{"formula": "rhombohedral Bi2Te3", "sg": "R-3m", "case": "interstitial Mo", "xc": "r2SCAN+rVV10", "remark": "this charge state isn't settled", "distance from the Mo atom to its nearest neighbour, Te (charge +1) [Å]": 2.77}
{"formula": "ordered Mg0.75Cd0.25Te", "sg": "#215", "case": "point defect Mo_Mg, chemically ordered alloy", "xc": "DD-RSH-CAM", "distance from the Mo atom to its nearest neighbour, Te (charge +2) [Å]": 2.62, "displacement of the Mo atom from the lattice site (charge +2) [Å]": 0.01, "distance from the Mo atom to its nearest neighbour, Te (charge +1) [Å]": 2.71, "displacement of the Mo atom from the lattice site (charge +1) [Å]": 0.13, "distance from the Mo atom to its nearest neighbour, Te (charge 0) [Å]": 2.80, "displacement of the Mo atom from the lattice site (charge 0) [Å]": 0.08}